Compound & Case & Method & Remark & Orientationally averaged ε∞ \\
\hline
monoclinic (P21/c) HfO2 with Si on 3.12% of the cation sites and Ce on 3.12% of the cation sites & stress-free, one quasi-random Hf30SiCeO64 cell & r2SCAN & not checked against measurements & 4.57 \\
ZrO2:Ba,W (3.12 and 3.12 cat%, respectively) in the monoclinic P21/c phase & stress-free, one quasi-random Zr30BaWO64 cell & r2SCAN+rVV10 & not checked against measurements & 4.98 \\
tetragonal Hf0.5Zr0.5O2:Sr,W (P42/nmc, 6.25% Sr and 6.25% W relative to all cations) & stress-free, one quasi-random Hf14Zr14Sr2W2O64 cell & r2SCAN & not checked against measurements; the tetragonal cell is distorted, and is tetragonal only on average & 4.86 \\